LiCaZn4Ga2Al2 (space group C222, No. 21) by DFT (LDA) => volume 17 Å³/atom
Cu2Ag (space group P4/nmm, No. 129) by DFT-HSE06 => formation energy 0.1 eV/atom
Pt7Ni (space group Fm-3m) by EAM (force field) => lowest optical phonon at the zone centre (negative if imaginary) 68.77 cm⁻¹
LiCd2AlO4 (space group I-42m, No. 121) by DD-r2SCANH => calculated band gap 4.1 eV
Cd3ZnSe3Te (space group Cm, No. 8), pressure: 4.5 GPa by DFT-HSE06 => volume 27 Å³/atom
PbSi3CGe3 (space group R3m, No. 160) by DFT-PBEsol => volume 21 Å³/atom
RbCrTeS (space group Cm, No. 8) by DFT-r2SCAN => formation energy -0.9 eV/atom
SnSi7Ge2 (space group Cm, No. 8) by PET-OMAD-S (machine-learned potential) => shear modulus (Hill average) 42.29 GPa, Young's modulus (Hill average) 107.1 GPa, highest zone-centre vibration of the computed cell 477.7 cm⁻¹, energy of mixing from SnGe9 and SnSi9 in the Imm2 structure 8.751 meV/atom, Poisson's ratio (Hill average) 0.266, Vickers hardness (empirical estimate) 6.386 GPa